First-principles data

| compound | symmetry | case | method | remark | result | lab value |
|---|---|---|---|---|---|---|
| Ti$_{2}$N$_{2}$O(010) surface | #9 | 7.7 Å thick film | PBEsol | - | calculated smallest direct gap 1.788 eV | - |
| InB$_{2}$P$_{2}$As | #119 | neutral boron-on-phosphorus antisite ($\mathrm{B_{P}}$), 30-atom supercell | PBEsol | - | maximum atomic displacement in the host lattice 0.308 Å | - |
| hafnium zirconate (HfZrO$_{4}$) | #115 | neutral hafnium-site vacancy ($\mathrm{V_{Hf}}$), 24-atom supercell | PBE | - | calculated maximum gap around the Fermi energy 3.088 eV; calculated energy of the lowest unoccupied state relative to the highest occupied state 0.142 eV | - |
| Al$_{2}$GaIn$_{3}$As$_{6}$ | #156 | neutral aluminum-site vacancy ($\mathrm{V_{Al}}$) (site 2 of 2), 36-atom supercell, elemental reference states | PBEsol+D3(BJ) | doubtful: it includes the strain energy of another functional's geometry | defect formation energy 3.14 eV | - |
| PbSn$_{2}$SeTe$_{2}$(11$\bar{2}$0) surface | #156 | 6.6 Å thick film | HSE06@PBE | - | calculated smallest direct gap 0.893 eV | - |
| zirconium diphosphide (ZrP$_{2}$) | #62 | (010)-oriented surface, 3.5 Å thick film | PBEsol | - | work function Φ 4.48 eV | - |
| Al$_{2}$CS(11$\bar{2}$0) surface | #160 | 3.5 Å thick film | PBE0@PBE | - | calculated band gap E$_{g}$ 3.37 eV | - |
| HfSiC$_{2}$(11$\bar{2}$0) surface | #160 | 9.8 Å thick film | PBE | - | calculated smallest direct gap 0.970 eV | - |
| orthorhombic zirconium ruthenium phosphide(010) surface | - | 5.8 Å thick film | PBEsol | - | avg. NN distance r$_{NN}$ 2.451 Å; geometric slab thickness excluding atomic radii 3.913 Å; minimum nearest-neighbour distance 2.256 Å | - |
| baddeleyite (zirconium(IV) oxide) | - | - | PBE | - | formation energy from the elements -3.42 eV per atom | formation enthalpy = -1097.5 kJ/mol (α, 298 K) |
| rock-salt zirconium(IV) carbide(001) surface | - | 14.1 Å thick film | WC | - | D(E) averaged from about 0.2 eV below to about 0.2 eV above E$_{F}$ 0.164 states/eV per atom | - |
| NiPdCoMn | #47 | zinc substituting for nickel ($\mathrm{Zn_{Ni}}$), 25% Zn-doped | PW91 | - | D(E) averaged from about 0.4 eV below to about 0.4 eV above E$_{F}$ 1.038 states/eV per atom; spin polarization around the Fermi energy -42.75 %; net spin magnetic moment per cell 23.8 Bohr magnetons; max. atomic spin moment m$_{s}$ 3.606 Bohr magnetons | - |